DFT results

Mg2Fe3GeSi2N8 (P-4), double counting: fixed, bands: r2scan, kelvin: 600 by r²SCAN+DMFT at 600 K with a fixed double counting (remark: sensitive to the assumed scattering) → paramagnetic PF (DMFT, 600 K) 0.1 μW/(cm K²)